Computed values

Compound & Symmetry & Case & Functional & Median mean free path (MFP) of heat-conducting phonons [nm] & Median speed of heat-carrying phonons [km s⁻¹] & Median τ of heat-carrying phonons [ps] \\
\hline
Nb2 Ni1 S4 Se2 & C2/m & at a temperature of 300 K & r2SCAN+rVV10 & 91 & 2.9 & 25 \\
C15 NbCr2 & Fd-3m & at a temperature of 300 K & r2SCAN meta-GGA & 49 & 2.8 & 19 \\
chalcopyrite CuBSe2 & - & at a temperature of 300 K & r2SCAN meta-GGA & 100 & 2.7 & 34 \\
Ag1 As2 O2 Y2 Zn1 & P-4m2 & at a temperature of 300 K & r2SCAN meta-GGA & 3.2 & 2.3 & 1.3 \\